Simulation summary

SrLaRu2Si2 (P4mm), point defect Vac_Ru⁰, supercell size: 24 atoms
functional: HSE12s
density of states within about 0.4 eV of the Fermi energy: 0.543 states/eV per atom

MoMnCo2 (P4/mmm), neutral H interstitial, 32-atom cell
functional: DFT (PBEsol)
density of states within about 0.4 eV of the Fermi energy: 0.842 states/eV per atom
spin polarisation in the vicinity of the Fermi level: -0.86 %
maximum spin magnetic moment on a single atom: 1.385 Bohr magnetons

Ca2Mg3Ga (R-3m)
functional: DFT (PBEsol)
density of states within about 0.4 eV of the Fermi energy: 0.622 states/eV per atom

NbWTe4 (P-3m1), point defect Vac_W⁰, supercell size: 48 atoms
functional: rVV10
remark: doubtful: the cells may differ in a second way, such as a distortion that only some of them made, so their differences needn't come from the stated change
density of states within about 0.4 eV of the Fermi energy: 0.644 states/eV per atom

FePt4PdP (P4/mmm), point defect Pt_Pd⁰, supercell size: 28 atoms
functional: r2SCAN meta-GGA
remark: not the ground state
density of states within about 0.4 eV of the Fermi energy: 0.411 states/eV per atom
spin polarisation in the vicinity of the Fermi level: -42.89 %
total spin magnetic moment of the cell: 18.39 Bohr magnetons
maximum spin magnetic moment on a single atom: 3.620 Bohr magnetons

YAu2Ga2 (Cmme)
functional: HSE06 hybrid DFT
density of states within about 0.4 eV of the Fermi energy: 0.356 states/eV per atom

Sc2SbS (R-3m), point defect Se_S, substituted fraction x = 1/7
functional: DFT (PBEsol)
density of states within about 0.4 eV of the Fermi energy: 0.455 states/eV per atom

Mg4CuO5 (I4/mmm), point defect Ag_Cu, substituted fraction x = 1/5
functional: r2SCAN meta-GGA
density of states within about 0.4 eV of the Fermi energy: 0.097 states/eV per atom
spin polarisation in the vicinity of the Fermi level: -49.56 %
total spin magnetic moment of the cell: 4.908 Bohr magnetons
maximum spin magnetic moment on a single atom: 0.713 Bohr magnetons

Sr2Cu (C2/m), point defect O_i⁰, supercell size: 36 atoms
functional: DFT (PBEsol)
density of states within about 0.4 eV of the Fermi energy: 0.756 states/eV per atom

FeRuPd2Ni4B4 (Amm2)
functional: BEEF-vdW
density of states within about 0.4 eV of the Fermi energy: 0.760 states/eV per atom
spin polarisation in the vicinity of the Fermi level: -13.24 %
maximum spin magnetic moment on a single atom: 2.397 Bohr magnetons

NpRh2Ge2 (I4/mmm), point defect Si_Ge, 25% Si doping
functional: optB86b-vdW
density of states within about 0.4 eV of the Fermi energy: 1.571 states/eV per atom
spin polarisation in the vicinity of the Fermi level: 67.56 %
total spin magnetic moment of the cell: 8.252 Bohr magnetons
maximum spin magnetic moment on a single atom: 3.747 Bohr magnetons

Y6ZnTe3S2 (C2/m), neutral Te-on-Y antisite (site 2 of 2), 36-atom cell
functional: r2SCAN meta-GGA
density of states within about 0.4 eV of the Fermi energy: 0.367 states/eV per atom

YSc2CBi (P2/m), Ge substituting for Bi, 1 in 6
functional: vdW-DF3-opt1
density of states within about 0.4 eV of the Fermi energy: 0.726 states/eV per atom

Cr5S8 (C2/m)
functional: r2SCAN meta-GGA
remark: not the ground state
density of states within about 0.4 eV of the Fermi energy: 0.288 states/eV per atom
spin polarisation in the vicinity of the Fermi level: 94.55 %
maximum spin magnetic moment on a single atom: 2.960 Bohr magnetons

TiTaSi (P31m), point defect Sb_Si (6-fold site), substituted fraction x = 1/9
functional: BEEF-vdW
remark: doubtful: the average over energy may be far from the value at the Fermi level itself, and can even change the other way
density of states within about 0.4 eV of the Fermi energy: 0.803 states/eV per atom

IrNiSi4 (R-3m), point defect Zn_Si (4-fold site), substituted fraction x = 1/16
functional: DFT (PBEsol)
density of states within about 0.4 eV of the Fermi energy: 0.274 states/eV per atom

Pt3AgZn2 (P4/mmm), point defect Ag_Pt⁰ (next to 4 Pt and 8 Zn), supercell size: 24 atoms
functional: DFT (PBEsol)
density of states within about 0.4 eV of the Fermi energy: 0.285 states/eV per atom

Rb5Hg19 (I4/m), point defect Au_Hg (4-fold site), substituted fraction x = 1/19
functional: DFT (PBEsol)
density of states within about 0.4 eV of the Fermi energy: 0.342 states/eV per atom

Hf3Si2 (P4/mbm)
functional: r²SCAN-L
density of states within about 0.4 eV of the Fermi energy: 0.646 states/eV per atom

MnIr3 (I4/mmm)
functional: r²SCAN+rVV10
density of states within about 0.4 eV of the Fermi energy: 0.810 states/eV per atom
maximum spin magnetic moment on a single atom: 3.574 Bohr magnetons

Zr2Ta2MoC5 (C2/m)
functional: HSE06 hybrid DFT
density of states within about 0.4 eV of the Fermi energy: 0.221 states/eV per atom

CaAcOsO6 (P312), point defect S_O, substituted fraction x = 1/18
functional: r2SCAN meta-GGA
density of states within about 0.4 eV of the Fermi energy: 0.310 states/eV per atom
spin polarisation in the vicinity of the Fermi level: 50.43 %
total spin magnetic moment of the cell: 3 Bohr magnetons
maximum spin magnetic moment on a single atom: 0.858 Bohr magnetons

Rh2AsSb (P21/c)
functional: r2SCAN meta-GGA
density of states within about 0.4 eV of the Fermi energy: 0.447 states/eV per atom

CuFeCoGe2 (Pmma), point defect Li_Cu, 25% Li doping
functional: vdW-DF3-opt1
density of states within about 0.4 eV of the Fermi energy: 0.639 states/eV per atom

ScAl2Si (I-4m2), neutral Sc vacancy, 36-atom cell
functional: DFT (PBEsol)
density of states within about 0.4 eV of the Fermi energy: 0.372 states/eV per atom

SrMgCu2Si2 (P-3m1)
functional: WC
density of states within about 0.4 eV of the Fermi energy: 0.399 states/eV per atom

Zr7In (Fm-3m), point defect Vac_Zr⁰ (next to 12 Zr), supercell size: 32 atoms
functional: r2SCAN meta-GGA
density of states within about 0.4 eV of the Fermi energy: 1.259 states/eV per atom

Sc2SnAs (R-3m), point defect Sc_Sn⁰, supercell size: 28 atoms
functional: optB88-vdW
density of states within about 0.4 eV of the Fermi energy: 0.620 states/eV per atom

V3C (Cmcm)
functional: r2SCAN meta-GGA
density of states within about 0.4 eV of the Fermi energy: 0.523 states/eV per atom

Ni6Cu3Sn2Sb (P-3m1), point defect Li_Ni (next to 4 Cu, 1 Sb and 3 Sn), substituted fraction x = 1/24
functional: r2SCAN meta-GGA
density of states within about 0.4 eV of the Fermi energy: 0.507 states/eV per atom

Y3Ag2Si4 (C2/m), Sb substituting for Si (next to 2 Ag and 1 Si), 1 in 12
functional: r2SCAN meta-GGA
density of states within about 0.4 eV of the Fermi energy: 0.346 states/eV per atom

TiCuAl4 (I4/mmm), neutral N interstitial, 24-atom cell
functional: optB88-vdW
density of states within about 0.4 eV of the Fermi energy: 0.477 states/eV per atom